* aqueous cleavage of the Si-O bond of Si(OSiH3)2(OH)-OSiH3 (a cluster model of SiO2) by water (helped by acetic acid), 3 further explicit waters, etchant at 1 mol/L, an alternative to the lowest path found, associative path: LC-ωPBE-D3(BJ)/SMD//B3LYP-D4 (remark: this method missed its lab check) Gibbs free energy of activation ΔG‡ at 25 °C for the greatest climb from the reactants or any previously reached minimum 85.3 kJ mol⁻¹
* aqueous cleavage of the Si-Si bond of Si(OSiH3)(SiH3)2-SiH3 (a cluster model of silicon under its native oxide) by F⁻, 3 further explicit waters, etchant at 1 mol/L, associative path: r2SCAN-D4/SMD//B3LYP-D4 (remark: this method missed its lab check) Gibbs free energy of activation ΔG‡ at 25 °C for the greatest climb from the reactants or any previously reached minimum 84.8 kJ mol⁻¹, base-10 logarithm of the per-bond Eyring rate in s⁻¹ at 25 °C and an etchant concentration of 1 mol L⁻¹ -2.1
* Si-Br bond scission by HF in the halogen-etched Si model cluster SiH(SiH3)2-Br in water, 3 further explicit waters, etchant at 1 mol/L, direct path with no adduct: ωB97M-V/C-PCM//B3LYP-D4 (remark: this method missed its lab check; rough, as its top isn't a saddle) Gibbs free energy of activation ΔG‡ at 25 °C for the greatest climb from the reactants or any previously reached minimum 30.9 kJ mol⁻¹, base-10 logarithm of the per-bond Eyring rate in s⁻¹ at 25 °C and an etchant concentration of 1 mol L⁻¹ 7.4
* the aqueous cleavage of the Si-N bond of Si(NHSiH3)(NH2)2-NH2 (a cluster model of silicon nitride) by H3PO4, 3 further explicit waters, etchant at 1 mol/L, associative path: ωB97M-V/C-PCM//B3LYP-D4 (remark: this method missed its lab check; ωB97M-V's Si-N barriers are far below those from measured etch rates) Gibbs free energy of activation ΔG‡ at 25 °C for the greatest climb from the reactants or any previously reached minimum 46.5 kJ mol⁻¹, base-10 logarithm of the per-bond Eyring rate in s⁻¹ at 25 °C and an etchant concentration of 1 mol L⁻¹ 4.6
* aqueous cleavage of the Ga-O bond of Ga(OH)2(H2O)-OZn(OH)(H2O)2 (a cluster model of an oxide of In, Ga, Zn or Sn, such as IGZO or ITO) by HF2⁻, 3 further explicit waters, etchant at 1 mol/L, a path on which the metal first binds the new group: r2SCAN-D4/SMD//B3LYP-D4 (remark: this method missed its lab check; the metal has fewer neighbors than in many solids, so may react far more easily than its film; the metal may hold too few waters; ωB97M-V's barriers on metals are below measured ones; forms with a further bridge, which can be much lower, were left out) Gibbs energy of activation at 25 °C taken as the largest increase from the reactants or any preceding minimum on or off the reaction path 29.8 kJ mol⁻¹, base-10 logarithm of the per-bond Eyring rate in s⁻¹ at 25 °C and an etchant concentration of 1 mol L⁻¹ 7.6
* SiO2 etching in water (cluster Si(OSiH3)(OH)2-OSiH3, Si-O bond broken by 2 HF), 3 further explicit waters, etchant at 1 mol/L, its parts already together, associative path: ωB97M-V/SMD//B3LYP-D4 (remark: this method missed its lab check) Gibbs free energy of activation ΔG‡ at 25 °C for the greatest climb from the reactants or any previously reached minimum 60.6 kJ mol⁻¹, log10 k (Eyring, per bond, k in s⁻¹, 25 °C, 1 M preassociated etchant) 2.2
* Si–N bond rupture in the Si(OSiH3)2(NH2)-NHSiH3 cluster model of silicon oxynitride on reaction with H2O in aqueous medium, 3 further explicit waters, in pure water, an alternative to the lowest path found, associative path: ωB97M-V/SMD//B3LYP-D4 (remark: this method missed its lab check; ωB97M-V's Si-N barriers are far below those from measured etch rates) Gibbs free energy of activation ΔG‡ at 25 °C for the greatest climb from the reactants or any previously reached minimum 88.5 kJ mol⁻¹
* the aqueous cleavage of the Hf-O bond of Hf(OH)3-OHf(OH)3 (a cluster model of HfO2) by F⁻, 1 further explicit water, etchant at 1 mol/L, a path on which the metal first binds the new group: ωB97M-V/SMD//B3LYP-D4 (remark: this method missed its lab check; the metal has fewer neighbors than in many solids, so may react far more easily than its film; the metal may hold too few waters; with so few waters the separated reactants lie too high, so the etchant seems too reactive; ωB97M-V's barriers on metals are below measured ones; forms with a further bridge, which can be much lower, were left out) Gibbs free energy of activation ΔG‡ at 25 °C for the greatest climb from the reactants or any previously reached minimum 64.2 kJ mol⁻¹, base-10 logarithm of the per-bond Eyring rate in s⁻¹ at 25 °C and an etchant concentration of 1 mol L⁻¹ 1.6
* aqueous cleavage of the Si-Ge bond of Si(OSiH3)(GeH3)2-GeH3 (a cluster model of SiGe under its native oxide) by F⁻, 3 further explicit waters, etchant at 1 mol/L, an alternative to the lowest path found, associative path: PBE0-D3(BJ)/SMD//B3LYP-D4 (remark: this method missed its lab check; rough, as a constrained structure stands in for a saddle; ωB97M-V's barriers for Ge and SiGe are far above those from measured etch rates) Gibbs free energy of activation ΔG‡ at 25 °C for the greatest climb from the reactants or any previously reached minimum 75.0 kJ mol⁻¹
* oxidative attack of aqueous peroxyacetic acid on the Si–Ge bond of the Si(OSiH3)(GeH3)2-GeH3 cluster used to model SiGe below its native oxide, 3 further explicit waters, etchant at 1 mol/L, an alternative to the lowest path found, multistep oxidation: r2SCAN-D4/SMD//B3LYP-D4 (remark: this method missed its lab check; ωB97M-V's barriers for Ge and SiGe are far above those from measured etch rates) Gibbs free energy of activation ΔG‡ at 25 °C for the greatest climb from the reactants or any previously reached minimum 77.8 kJ mol⁻¹
* the aqueous cleavage of the Ga-P bond of Ga(OH)2(H2O)-PH2 (a cluster model of GaP) by acid hydrolysis with H3O⁺, 3 further explicit waters, etchant at 1 mol/L, hydrolysis: ωB97M-V/SMD//B3LYP-D4 (remark: this method missed its lab check; the metal has fewer neighbors than in many solids, so may react far more easily than its film; the metal may hold too few waters; ωB97M-V's barriers on metals are below measured ones) Gibbs free energy of activation ΔG‡ at 25 °C for the greatest climb from the reactants or any previously reached minimum 67.5 kJ mol⁻¹, base-10 logarithm of the per-bond Eyring rate in s⁻¹ at 25 °C and an etchant concentration of 1 mol L⁻¹ 1.0
* aqueous cleavage of the Hf-O bond of Hf(OH)3-OZr(OH)3 (a cluster model of doped or mixed HfO2) by HCl, 3 further explicit waters, etchant at 1 mol/L, its parts already together, a path on which the metal first binds the new group: ωB97M-V/SMD//B3LYP-D4 (remark: this method missed its lab check; the metal has fewer neighbors than in many solids, so may react far more easily than its film; the metal may hold too few waters; ωB97M-V's barriers on metals are below measured ones; forms with a further bridge, which can be much lower, were left out) Gibbs free energy of activation ΔG‡ at 25 °C for the greatest climb from the reactants or any previously reached minimum 82.0 kJ mol⁻¹, log10 k (Eyring, per bond, k in s⁻¹, 25 °C, 1 M preassociated etchant) -1.6
* the aqueous cleavage of the Si-Ge bond of SiH(GeH3)2-GeH3 (a cluster model of SiGe) by F⁻, 3 further explicit waters, etchant at 1 mol/L, associative path: LC-ωPBE-D3(BJ)/SMD//B3LYP-D4 (remark: this method missed its lab check; ωB97M-V's barriers for Ge and SiGe are far above those from measured etch rates) Gibbs free energy of activation ΔG‡ at 25 °C for the greatest climb from the reactants or any previously reached minimum 112.6 kJ mol⁻¹, base-10 logarithm of the per-bond Eyring rate in s⁻¹ at 25 °C and an etchant concentration of 1 mol L⁻¹ -6.9
* Si–O bond cleavage in Si(OH)2F-OSiH3 (SiO2 cluster model) by HF2⁻ and NH4⁺ in aqueous solution, 3 further explicit waters, etchant at 1 mol/L, its parts already together, associative path: ωB97M-V/SMD//B3LYP-D4 (remark: this method missed its lab check) Gibbs free energy of activation ΔG‡ at 25 °C for the greatest climb from the reactants or any previously reached minimum 41.2 kJ mol⁻¹, log10 k (Eyring, per bond, k in s⁻¹, 25 °C, 1 M preassociated etchant) 5.6
* aqueous cleavage of the Si-O bond of Si(CH3)3-OSi(OH)3 (a cluster model of a silylated oxide or low-k film) by water (helped by H3PO4), 3 further explicit waters, etchant at 1 mol/L, direct path with no adduct: ωB97M-V/SMD//B3LYP-D4 (remark: this method missed its lab check) Gibbs free energy of activation ΔG‡ at 25 °C for the greatest climb from the reactants or any previously reached minimum 94.2 kJ mol⁻¹, base-10 logarithm of the per-bond Eyring rate in s⁻¹ at 25 °C and an etchant concentration of 1 mol L⁻¹ -3.7, log10 k_Eyring (second order, per bond, k in L mol⁻¹ s⁻¹, dilute limit, 25 °C) -3.7
* Si–Si bond scission by OH⁻ in water for the silicon model cluster SiF3–Si(SiH3)3, 3 further explicit waters, etchant at 1 mol/L, associative path: LC-ωPBE-D3(BJ)/SMD//B3LYP-D4 (remark: this method missed its lab check) Gibbs free energy of activation ΔG‡ at 25 °C for the greatest climb from the reactants or any previously reached minimum 57.9 kJ mol⁻¹, base-10 logarithm of the per-bond Eyring rate in s⁻¹ at 25 °C and an etchant concentration of 1 mol L⁻¹ 2.6